First-principles data

## Ge3Si3C4 (R3m)
DFT-HSE06 results
DOS near EF (about ±0.2 eV): 0.162 states/eV per atom

## HfZrTaSe₆ (Cm, No. 8), same cell size and shape as HfZrTaS₆
HSE06+D3(BJ) results
DOS near EF (about ±0.2 eV): 0.222 states/eV per atom